{"formula": "Ba4AlGe3", "sg": "Pmm2", "xc": "PBEsol", "ρ_ph(300 K) along the most conductive axis [μΩ-cm]": 74.82, "resistivity anisotropy ρ_max/ρ_min": 13.04, "phonon-limited electrical resistivity at 77 K from the Ziman formula [μΩ-cm]": 31.26, "phonon-limited (1/ρ)(dρ/dT) at T = 300 K [% per K]": 0.346, "electron momentum relaxation time at 300 K (Drude model) [fs]": 8.7, "PBEsol plasma energy [eV]": 1.92}
{"formula": "SrPt2Zn3", "sg": "P6/mmm, No. 191", "xc": "PBEsol", "ρ_ph(300 K) along the most conductive axis [μΩ-cm]": 6.06, "resistivity anisotropy ρ_max/ρ_min": 2.97, "electrical resistivity of a square nanowire 8 nm wide at 300 K [μΩ-cm]": 12.3}
{"formula": "LaCo2NiB2", "sg": "Cmmm, No. 65", "xc": "PBEsol", "ρ_ph(300 K) along the most conductive axis [μΩ-cm]": 8.81, "resistivity anisotropy ρ_max/ρ_min": 3.77, "phonon-limited electrical resistivity at 77 K from the Ziman formula [μΩ-cm]": 2.43, "phonon-limited (1/ρ)(dρ/dT) at T = 300 K [% per K]": 0.384, "electron momentum relaxation time at 300 K (Drude model) [fs]": 16.8, "PBEsol plasma energy [eV]": 4.25}
{"formula": "ThRu2Ge2", "sg": "I4/mmm", "xc": "PBEsol", "ρ_ph(300 K) along the most conductive axis [μΩ-cm]": 12.19, "resistivity anisotropy ρ_max/ρ_min": 3.29, "phonon-limited electrical resistivity at 77 K from the Ziman formula [μΩ-cm]": 4.20, "phonon-limited (1/ρ)(dρ/dT) at T = 300 K [% per K]": 0.35, "electron momentum relaxation time at 300 K (Drude model) [fs]": 11.7, "PBEsol plasma energy [eV]": 4.28}
{"formula": "LaIrAs", "sg": "I41md, No. 109", "xc": "PBEsol", "ρ_ph(300 K) along the most conductive axis [μΩ-cm]": 133.27, "resistivity anisotropy ρ_max/ρ_min": 1.04, "phonon-limited electrical resistivity at 77 K from the Ziman formula [μΩ-cm]": 29.42, "phonon-limited (1/ρ)(dρ/dT) at T = 300 K [% per K]": 0.34, "electron momentum relaxation time at 300 K (Drude model) [fs]": 4.1, "PBEsol plasma energy [eV]": 2.98}
{"formula": "dicobalt phosphide", "sg": "Fm-3m, No. 225", "xc": "PBEsol", "ρ_ph(300 K) along the most conductive axis [μΩ-cm]": 4.76, "resistivity anisotropy ρ_max/ρ_min": 1.00, "phonon-limited electrical resistivity at 77 K from the Ziman formula [μΩ-cm]": 0.44, "phonon-limited (1/ρ)(dρ/dT) at T = 300 K [% per K]": 0.40, "electron momentum relaxation time at 300 K (Drude model) [fs]": 30.6, "PBEsol plasma energy [eV]": 5.80}
{"formula": "HfNi2Si2", "sg": "I4/mmm, No. 139", "xc": "PBEsol", "ρ_ph(300 K) along the most conductive axis [μΩ-cm]": 8.41, "resistivity anisotropy ρ_max/ρ_min": 1.80, "electrical resistivity of a square nanowire 8 nm wide at 300 K [μΩ-cm]": 16.4}
{"formula": "WBe2", "sg": "Fd-3m", "xc": "PBEsol", "ρ_ph(300 K) along the most conductive axis [μΩ-cm]": 11.77, "resistivity anisotropy ρ_max/ρ_min": 1.00, "phonon-limited electrical resistivity at 77 K from the Ziman formula [μΩ-cm]": 1.12, "phonon-limited (1/ρ)(dρ/dT) at T = 300 K [% per K]": 0.44, "electron momentum relaxation time at 300 K (Drude model) [fs]": 39.7, "PBEsol plasma energy [eV]": 3.24}
{"formula": "LuAl2GeSi", "sg": "P3m1, No. 156", "xc": "PBEsol", "ρ_ph(300 K) along the most conductive axis [μΩ-cm]": 8.96, "resistivity anisotropy ρ_max/ρ_min": 10.93, "phonon-limited electrical resistivity at 77 K from the Ziman formula [μΩ-cm]": 1.98, "phonon-limited (1/ρ)(dρ/dT) at T = 300 K [% per K]": 0.37, "electron momentum relaxation time at 300 K (Drude model) [fs]": 15.1, "PBEsol plasma energy [eV]": 5.02}
{"formula": "TcOsAl2", "sg": "P4/mmm", "xc": "r2SCAN", "ρ_ph(300 K) along the most conductive axis [μΩ-cm]": 16.05, "resistivity anisotropy ρ_max/ρ_min": 9.98, "Ziman resistivity ρ_e-ph at T = 77 K (r²SCAN) [μΩ-cm]": 2.90, "r2SCAN relative temperature coefficient of the electron-phonon resistivity, d(ln ρ)/dT, at 300 K [% per K]": 0.382, "r2SCAN Drude scattering time τ at 300 K [fs]": 14.6, "plasma energy ħω_p (r2SCAN) [eV]": 3.83}
{"formula": "Sc2TcIn", "sg": "P4/mmm, No. 123", "xc": "PBEsol", "ρ_ph(300 K) along the most conductive axis [μΩ-cm]": 23.76, "resistivity anisotropy ρ_max/ρ_min": 1.22, "phonon-limited electrical resistivity at 77 K from the Ziman formula [μΩ-cm]": 4.26, "phonon-limited (1/ρ)(dρ/dT) at T = 300 K [% per K]": 0.36, "electron momentum relaxation time at 300 K (Drude model) [fs]": 8.2, "PBEsol plasma energy [eV]": 4.86}
{"formula": "BaRu2B2", "sg": "I4/mmm, No. 139", "xc": "PBEsol", "ρ_ph(300 K) along the most conductive axis [μΩ-cm]": 72.76, "resistivity anisotropy ρ_max/ρ_min": 11.61, "phonon-limited electrical resistivity at 77 K from the Ziman formula [μΩ-cm]": 18.06, "phonon-limited (1/ρ)(dρ/dT) at T = 300 K [% per K]": 0.37, "electron momentum relaxation time at 300 K (Drude model) [fs]": 8.8, "PBEsol plasma energy [eV]": 2.31}
{"formula": "fct CoPt", "xc": "PBEsol", "ρ_ph(300 K) along the most conductive axis [μΩ-cm]": 3.62, "average phonon-limited current spin polarization [%]": 69, "abs(mean current spin polarization), e–ph scattering only [%]": 69, "largest phonon-limited transport spin polarisation along any direction [%]": 72}
{"formula": "Ir2FeGa", "sg": "Fm-3m, No. 225", "xc": "PBEsol", "ρ_ph(300 K) along the most conductive axis [μΩ-cm]": 7.21, "average phonon-limited current spin polarization [%]": 95, "abs(mean current spin polarization), e–ph scattering only [%]": 95, "largest phonon-limited transport spin polarisation along any direction [%]": 95}
{"formula": "B2 PdIn", "xc": "PBEsol", "ρ_ph(300 K) along the most conductive axis [μΩ-cm]": 11.90, "resistivity anisotropy ρ_max/ρ_min": 1.00, "phonon-limited electrical resistivity at 77 K from the Ziman formula [μΩ-cm]": 2.65, "phonon-limited (1/ρ)(dρ/dT) at T = 300 K [% per K]": 0.34, "electron momentum relaxation time at 300 K (Drude model) [fs]": 6.8, "PBEsol plasma energy [eV]": 7.80}
{"formula": "ZrRuSb", "sg": "F-43m, No. 216", "xc": "PBEsol", "ρ_ph(300 K) along the most conductive axis [μΩ-cm]": 55.84, "resistivity anisotropy ρ_max/ρ_min": 1.00, "electrical resistivity of a square nanowire 8 nm wide at 300 K [μΩ-cm]": 67.1}
{"formula": "YbCd2", "sg": "P6/mmm, No. 191", "xc": "r2SCAN", "ρ_ph(300 K) along the most conductive axis [μΩ-cm]": 17.47, "resistivity anisotropy ρ_max/ρ_min": 1.48, "Ziman resistivity ρ_e-ph at T = 77 K (r²SCAN) [μΩ-cm]": 5.16, "r2SCAN relative temperature coefficient of the electron-phonon resistivity, d(ln ρ)/dT, at 300 K [% per K]": 0.339, "r2SCAN Drude scattering time τ at 300 K [fs]": 11.6, "plasma energy ħω_p (r2SCAN) [eV]": 4.35}
{"formula": "Hf3HgB4", "sg": "R-3m", "xc": "r2SCAN", "ρ_ph(300 K) along the most conductive axis [μΩ-cm]": 17.30, "resistivity anisotropy ρ_max/ρ_min": 3.70, "Ziman resistivity ρ_e-ph at T = 77 K (r²SCAN) [μΩ-cm]": 3.95, "r2SCAN relative temperature coefficient of the electron-phonon resistivity, d(ln ρ)/dT, at 300 K [% per K]": 0.383, "r2SCAN Drude scattering time τ at 300 K [fs]": 14.9, "plasma energy ħω_p (r2SCAN) [eV]": 3.79}
{"formula": "Li2IrPd", "sg": "R-3m, No. 166", "xc": "PBEsol", "ρ_ph(300 K) along the most conductive axis [μΩ-cm]": 3.92, "resistivity anisotropy ρ_max/ρ_min": 222.80, "phonon-limited electrical resistivity at 77 K from the Ziman formula [μΩ-cm]": 0.97, "phonon-limited (1/ρ)(dρ/dT) at T = 300 K [% per K]": 0.361, "electron momentum relaxation time at 300 K (Drude model) [fs]": 19.9, "PBEsol plasma energy [eV]": 6.47}
{"formula": "YPt2Be2C", "sg": "I4/mmm, No. 139", "xc": "PBEsol", "ρ_ph(300 K) along the most conductive axis [μΩ-cm]": 7.23, "resistivity anisotropy ρ_max/ρ_min": 5.86, "phonon-limited electrical resistivity at 77 K from the Ziman formula [μΩ-cm]": 1.67, "phonon-limited (1/ρ)(dρ/dT) at T = 300 K [% per K]": 0.383, "electron momentum relaxation time at 300 K (Drude model) [fs]": 19.6, "PBEsol plasma energy [eV]": 5.00}
{"formula": "LiNi2Si", "sg": "Fm-3m, No. 225", "xc": "PBEsol", "ρ_ph(300 K) along the most conductive axis [μΩ-cm]": 6.03, "resistivity anisotropy ρ_max/ρ_min": 1.00, "phonon-limited electrical resistivity at 77 K from the Ziman formula [μΩ-cm]": 0.78, "phonon-limited (1/ρ)(dρ/dT) at T = 300 K [% per K]": 0.38, "electron momentum relaxation time at 300 K (Drude model) [fs]": 16.7, "PBEsol plasma energy [eV]": 6.96}
{"formula": "Li2NiSn2", "sg": "I41/amd, No. 141", "xc": "r2SCAN", "ρ_ph(300 K) along the most conductive axis [μΩ-cm]": 11.25, "resistivity anisotropy ρ_max/ρ_min": 1.55, "Ziman resistivity ρ_e-ph at T = 77 K (r²SCAN) [μΩ-cm]": 2.12, "r2SCAN relative temperature coefficient of the electron-phonon resistivity, d(ln ρ)/dT, at 300 K [% per K]": 0.366, "r2SCAN Drude scattering time τ at 300 K [fs]": 12.8, "plasma energy ħω_p (r2SCAN) [eV]": 5.48}
{"formula": "rock-salt ScBi", "sg": "Fm-3m", "xc": "r2SCAN", "ρ_ph(300 K) along the most conductive axis [μΩ-cm]": 19.57, "resistivity anisotropy ρ_max/ρ_min": 1.00, "Ziman resistivity ρ_e-ph at T = 77 K (r²SCAN) [μΩ-cm]": 2.97, "r2SCAN relative temperature coefficient of the electron-phonon resistivity, d(ln ρ)/dT, at 300 K [% per K]": 0.36, "r2SCAN Drude scattering time τ at 300 K [fs]": 40.7, "plasma energy ħω_p (r2SCAN) [eV]": 2.48}
{"formula": "CaCuZnSi2", "sg": "I-4m2, No. 119", "xc": "PBEsol", "ρ_ph(300 K) along the most conductive axis [μΩ-cm]": 9.97, "resistivity anisotropy ρ_max/ρ_min": 1.30, "electrical resistivity of a square nanowire 8 nm wide at 300 K [μΩ-cm]": 30.2}